Computed values

Q: What does transition-state theory on rev-vdW-DF2//r²SCAN+rVV10 give for the etch step (*Si)GeHCl2 → *SiH + GeCl2(g) (GeCl2 leaving) on slab of Si(111) whose top-layer atoms are each capped with one H (in-plane cell area of 1.15 nm²) (remark: r2SCAN+rVV10 missed its lab check on barriers)?
A: The log₁₀ k at 25 °C (barrier crossing, k in s⁻¹) is -10.9, the log₁₀ k at 250 °C (barrier crossing, k in s⁻¹) is -0.7 and the log₁₀ k at 600 °C (barrier crossing, k in s⁻¹) is 4.7.

Q: What does transition-state theory on r²SCAN+rVV10 give for the reaction C2H2(g) → C2H2* (addition to dangling bonds; one C atom bonds to each site) at the two atoms of one dimer (bare Ge and bare Ge) on otherwise H-covered Si(001)-2×1 (2.36 nm² cell) (remark: this method missed its lab check on barriers)?
A: The log10 of the surface reaction rate constant in s⁻¹, starting from the adsorbed state, at 800 °C is 11.1 and the log10 of the surface reaction rate constant in s⁻¹, starting from the adsorbed state, at 1000 °C is 11.2.

Q: What does transition-state theory on r²SCAN+rVV10 give for the reaction OMe* + H* → MeOH (ligand's removal by adsorbed hydrogen; following MeOH → OMe* + H*) on clean (111) surface of Ir (surface supercell of 1.02 nm²) (remark: not checked against measurements)?
A: The log k (base 10, s⁻¹) relative to the beginning of the reaction pathway, T = 100 °C is 6.6, the log k (base 10, s⁻¹) relative to the beginning of the reaction pathway, T = 200 °C is 8.0, the log k (base 10, s⁻¹) relative to the beginning of the reaction pathway, T = 300 °C is 8.8 and the log k (base 10, s⁻¹) relative to the beginning of the reaction pathway, T = 400 °C is 9.4.

Task: estimate the transition-state theory on ωB97M-V//r²SCAN+rVV10 result for the reaction O-H* + SiH2I2 → O-SiH2I* + HI (first ligand exchange) on hydroxylated (101) surface of α-cristobalite SiO2, 4.9 OH nm⁻², all single silanols (surface supercell of 1.63 nm²) (remark: r2SCAN+rVV10 missed its lab check on barriers).
Answer: log10 of the surface reaction rate constant in s⁻¹, starting from the adsorbed state, at 300 °C 5.1 and log10 of the surface reaction rate constant in s⁻¹, starting from the adsorbed state, at 400 °C 6.1

Q: What does transition-state theory on r²SCAN+rVV10 give for the etch step *NbCl3 + *Cl → NbCl4(g) (the Nb is an adatom, and takes Cl from the terrace) on Nb(110) whose terrace holds 4.9 Cl atoms per nm² (cell area 1.23 nm²) (remark: not checked against measurements; the products lie above the transition state)?
A: The log10 k for crossing the barrier at 25 °C (k in s⁻¹) is -1.5, the log10 k for crossing the barrier at 250 °C (k in s⁻¹) is 4.8 and the log10 k for crossing the barrier at 600 °C (k in s⁻¹) is 8.1.

Task: estimate the transition-state theory on RPBE//r²SCAN+rVV10 result for the reaction Me* + H* → CH4 (ligand's removal by adsorbed hydrogen; following CH4 → Me* + H*) on clean (111) surface of Rh (surface supercell of 0.99 nm²) (remark: not checked against measurements; its electronic state is in doubt; r2SCAN+rVV10's magnetism here may be an artefact; the reference surface isn't in its lowest form).
Answer: log10 k (k in s⁻¹) at 100 °C 8.7, log10 k (k in s⁻¹) at 200 °C 10.0, log10 k (k in s⁻¹) at 300 °C 10.8 and log10 k (k in s⁻¹) at 400 °C 11.4

Task: estimate the transition-state theory on rev-vdW-DF2//r²SCAN+rVV10 result for the reaction CH3* → CH2* + H* (decomposition of an adsorbed fragment; the group's H moves to a surface N atom that is three or more bonds from its site, and its C atom bonds to a surface Ga atom that is two bonds from its site) at two bonded surface atoms (Ga-CH3 and N-H) on otherwise unpassivated GaN(10-10) surface (surface supercell of 1.32 nm²) (remark: r2SCAN+rVV10 missed its lab check on barriers).
Answer: log10 k (k in s⁻¹) at 700 °C 1.4, log10 k (k in s⁻¹) at 900 °C 3.3 and log10 k (k in s⁻¹) at 1100 °C 4.6

Task: estimate the transition-state theory on RPBE//r²SCAN+rVV10 result for the etch step *Hf + *OH + HF(g) → *Hf-F + H2O(g) (HF turning OH into H2O) on hydroxylated monoclinic HfO2(-111), with 2.3 terminal OH, 2.3 bridging OH and 2.3 H2O per nm² (1.31 nm² cell) (remark: not checked against measurements; the products lie above the transition state).
Answer: log10 of the surface reaction rate constant in s⁻¹ at 25 °C, from the adsorbed state 8.5, log10 of the surface reaction rate constant in s⁻¹ at 250 °C, from the adsorbed state 10.2 and log10 of the surface reaction rate constant in s⁻¹ at 600 °C, from the adsorbed state 11.1

Task: estimate the transition-state theory on RPBE//r²SCAN+rVV10 result for the reaction O-H* + O-GaEt2* → (O)2GaEt* + C2H6 (later ligand exchange; following O-H* + GaEt3 → O-GaEt2* + C2H6; the grafted Ga is bonded to one O and one OH of the surface) on hydroxylated wurtzite ZnO(0001) with 5.6 bridging OH/nm² (surface supercell of 1.08 nm²) (remark: r2SCAN+rVV10 missed its lab check on barriers; may be largely strain; the polar slab has an unscreened field).
Answer: log10 k (k in s⁻¹) at 100 °C 0.0, log10 k (k in s⁻¹) at 200 °C 2.7, log10 k (k in s⁻¹) at 300 °C 4.5 and log10 k (k in s⁻¹) at 400 °C 5.7

Q: What does transition-state theory on RPBE//r²SCAN+rVV10 give for the reaction H* + H* → H2(g) (recombinative desorption) at neighbouring atoms of two dimers in one row (Si-H and Si-H) on H-covered Si(001)-2×1, with one Sn atom just under the site (2.36 nm² cell) (remark: r2SCAN+rVV10 missed its lab check on barriers)?
A: The log10 k (k in s⁻¹) at 400 °C is -1.1, the log10 k (k in s⁻¹) at 600 °C is 2.6, the log10 k (k in s⁻¹) at 800 °C is 4.9 and the log10 k (k in s⁻¹) at 1000 °C is 6.5.

Task: estimate the transition-state theory on r²SCAN+rVV10 result for the etch step (*N)2(*NH)Si(CH3) + HF(g) + H2O(g) → (*N)2(*NH)SiF + CH4(g) + H2O(g) (HF replacing CH3, with H2O as the proton's relay) on β-Si3N4(0001) with 6.0 NH2 and 6.0 NH per nm² (1.50 nm² cell) (remark: this method missed its lab check on barriers).
Answer: log10 k (k in s⁻¹, reaction from the adsorbed state, 25 °C) -18.1, log10 k (k in s⁻¹, reaction from the adsorbed state, 250 °C) -5.0 and log10 k (k in s⁻¹, reaction from the adsorbed state, 600 °C) 2.0

Task: estimate the transition-state theory on rev-vdW-DF2//r²SCAN+rVV10 result for the ligand transfer F* + AlCl(CH3)2 → CH3* + AlFCl(CH3), which hands CH3 to a top Al atom (originally bonded to 2 O and 2 F) on (0001) surface of fluorinated α-Al2O3, 10.2 F atoms/nm² (cell area 1.37 nm²) (remark: r2SCAN+rVV10 missed its lab check on barriers; a higher saddle may lie on the way; the products lie above the transition state; the starting site has a lower form).
Answer: log10 of the surface reaction rate constant in s⁻¹ at 150 °C, from the adsorbed state 4.3, log10 of the surface reaction rate constant in s⁻¹ at 250 °C, from the adsorbed state 5.9 and log10 of the surface reaction rate constant in s⁻¹ at 350 °C, from the adsorbed state 6.9

Q: What does transition-state theory on HSE06-D3(BJ)//r²SCAN+rVV10 give for the reaction N (adatom) + Sb (top layer) → N (top layer) + Sb (adatom) (an adatom's exchange into the top layer) on clean GaSb(110) (1.58 nm² cell) (remark: not checked against measurements; other bonds change too)?
A: The log10 k (k in s⁻¹) at 400 °C is 7.8, the log10 k (k in s⁻¹) at 550 °C is 8.6 and the log10 k (k in s⁻¹) at 700 °C is 9.2.

Q: What does transition-state theory on RPBE//r²SCAN+rVV10 give for the reaction N (adatom) + Si (top layer) → N (top layer) + Si (adatom) (an adatom's exchange into the top layer) on clean Si(001)-(2×1) under −3.0% biaxial strain (surface supercell of 2.22 nm²) (remark: not checked against measurements)?
A: The log10 k (k in s⁻¹) at 400 °C is 6.6, the log10 k (k in s⁻¹) at 600 °C is 8.0, the log10 k (k in s⁻¹) at 800 °C is 8.9 and the log10 k (k in s⁻¹) at 1000 °C is 9.6.

Q: What does transition-state theory on RPBE//r²SCAN+rVV10 give for the reaction In (adatom) + Si (top layer) → In (top layer) + Si (adatom) (an adatom's exchange into the top layer) on clean Si(001)-2×1, strained by −1.5% in its plane (2.29 nm² cell) (remark: not checked against measurements)?
A: The log10 k (k in s⁻¹) at 400 °C is -0.1, the log10 k (k in s⁻¹) at 600 °C is 2.8, the log10 k (k in s⁻¹) at 800 °C is 4.6 and the log10 k (k in s⁻¹) at 1000 °C is 5.8.

Q: What does transition-state theory on r²SCAN+rVV10 give for the etch step *AlF + *F → AlF2(g) (the Al is an adatom, and takes F from the terrace) on RuAl(110) with 4.0 F per nm² on its terrace (cell area 1.00 nm²) (remark: not checked against measurements; a higher saddle may lie on the way; r2SCAN+rVV10's magnetism here may be an artefact; the products lie above the transition state)?
A: The log10 k for crossing the barrier at 25 °C (k in s⁻¹) is 10.6, the log10 k for crossing the barrier at 250 °C (k in s⁻¹) is 11.6 and the log10 k for crossing the barrier at 600 °C (k in s⁻¹) is 12.1.

Task: estimate the transition-state theory on r²SCAN+rVV10 result for the etch step *Zr + *OH + HBr(g) → *Zr-Br + H2O(g) (HBr turning OH into H2O; once the site has reacted with 1 HBr) on unmodified (-111) face of monoclinic-phase ZrO2 (cell area 1.33 nm²) (remark: not checked against measurements).
Answer: log10 of the surface reaction rate constant in s⁻¹ at 25 °C, from the adsorbed state 11.2, log10 of the surface reaction rate constant in s⁻¹ at 250 °C, from the adsorbed state 11.6 and log10 of the surface reaction rate constant in s⁻¹ at 600 °C, from the adsorbed state 11.7

Task: estimate the transition-state theory on rev-vdW-DF2//r²SCAN+rVV10 result for the ligand transfer O* + Hacac → O-H* + acac*, which hands acac to a top Ti atom (originally bonded to 5 O) on bare anatase TiO2(101) (cell area 1.55 nm²) (remark: not checked against measurements; a lower path may exist).
Answer: log10 of the surface reaction rate constant in s⁻¹ at 150 °C, from the adsorbed state 10.1, log10 of the surface reaction rate constant in s⁻¹ at 250 °C, from the adsorbed state 10.6 and log10 of the surface reaction rate constant in s⁻¹ at 350 °C, from the adsorbed state 11.0

Q: What does transition-state theory on HSE06-D3(BJ)//r²SCAN+rVV10 give for the reaction Sn (second layer) + Ge (top layer) → Sn (top layer) + Ge (second layer) (direct exchange between the top two layers; the two bonded atoms swap places directly, with no adatom or vacancy to help) on clean Si(001)-(2×1) with a top layer of Ge (surface supercell of 2.36 nm²) (remark: not checked against measurements; a bare dimer is flat rather than buckled in some state)?
A: The log10 k (k in s⁻¹) at 400 °C is 3.8, the log10 k (k in s⁻¹) at 600 °C is 6.0, the log10 k (k in s⁻¹) at 800 °C is 7.4 and the log10 k (k in s⁻¹) at 1000 °C is 8.3.

Task: estimate the transition-state theory on rev-vdW-DF2//r²SCAN+rVV10 result for the reaction BH2* → BH* + H* (decomposition of an adsorbed fragment; the group's H moves to a surface Ge atom that is three or more bonds from its site, and its B atom bonds to a surface Ge atom that is two bonds from its site) at the two atoms of one dimer (Ge-BH2 and Ge-H) on otherwise unpassivated Ge(001)-(2×1) (surface supercell of 2.56 nm²) (remark: r2SCAN+rVV10 missed its lab check on barriers; a state with two lone dangling bonds may have a lower, spin-polarized form; the surface rearranged as it relaxed).
Answer: log10 k (k in s⁻¹) at 300 °C -2.0, log10 k (k in s⁻¹) at 400 °C 0.3 and log10 k (k in s⁻¹) at 500 °C 2.0

Q: What does transition-state theory on HSE06-D3(BJ)//r²SCAN+rVV10 give for the reaction B (adatom) + Si (top layer) → B (top layer) + Si (adatom) (an adatom's exchange into the top layer) on clean, fully strained Si0.75Ge0.25(001)-2×1, lattice-matched in plane to Si (strain −1.0%) (surface supercell of 2.36 nm²) (remark: not checked against measurements; one random arrangement of the alloy)?
A: The log10 k (k in s⁻¹) at 400 °C is 6.2, the log10 k (k in s⁻¹) at 600 °C is 7.8, the log10 k (k in s⁻¹) at 800 °C is 8.8 and the log10 k (k in s⁻¹) at 1000 °C is 9.5.

Task: estimate the transition-state theory on rev-vdW-DF2//r²SCAN+rVV10 result for the reaction Cl* + H* → HCl(g) (recombinative desorption) at neighbouring atoms of two dimers in one row (Si-Cl and Si-H) on otherwise H-covered Si(001)-2×1, with one As atom in the nearest like top site that isn't bonded to the site (no H on As, 2.36 nm² cell) (remark: r2SCAN+rVV10 missed its lab check on barriers; the products lie above the transition state).
Answer: log10 k (k in s⁻¹) at 400 °C -6.3, log10 k (k in s⁻¹) at 600 °C -1.6, log10 k (k in s⁻¹) at 800 °C 1.3 and log10 k (k in s⁻¹) at 1000 °C 3.3

Q: What does transition-state theory on RPBE//r²SCAN+rVV10 give for the reaction SiH2Cl* → SiHCl* + H* (decomposition of an adsorbed fragment; the group's H moves to a surface Si atom that is three or more bonds from its site, and its Si atom bonds to a surface Si atom that is two bonds from its site) at the two atoms of one dimer (Si-SiH2Cl and Si-Cl) on otherwise pristine Si(001)-2×1 surface except for one C atom located just underneath the site (surface supercell of 2.36 nm²) (remark: r2SCAN+rVV10 missed its lab check on barriers)?
A: The log10 k (k in s⁻¹) at 400 °C is 5.7, the log10 k (k in s⁻¹) at 600 °C is 7.3, the log10 k (k in s⁻¹) at 800 °C is 8.3 and the log10 k (k in s⁻¹) at 1000 °C is 9.0.

Q: What does transition-state theory on r²SCAN+rVV10 give for the etch step *Cu + *I → CuI(g) (the Cu is an adatom, and takes I from the terrace) on Cu(100) whose terrace holds 1.0 I atoms per nm² (cell area 1.01 nm²) (remark: not checked against measurements; a higher saddle may lie on the way; the products lie above the transition state)?
A: The log10 k for crossing the barrier at 25 °C (k in s⁻¹) is 8.8, the log10 k for crossing the barrier at 250 °C (k in s⁻¹) is 10.2 and the log10 k for crossing the barrier at 600 °C (k in s⁻¹) is 11.0.